* Ti2Nb3CN4 (P-6m2): GGA-PBEsol (remark: without LO-TO splitting) highest optical phonon frequency at Γ 655 cm-1
* Cs2SrPb2Se4 (C2/m), (001)-plane biaxial strain: -1.5%: HSE06 hybrid DFT calculated smallest direct gap 1.704 eV, strain energy 2.140 meV atom⁻¹, mean biaxial stress (tension positive) -0.627 GPa